Simulation summary

crystal; system; functional; reflectance at 589 nm [%]; refractive index at 589 nm
orthorhombic magnesium silicon nitride; at a pressure of 6 GPa; HSE06+BSE; 12.98; 2.126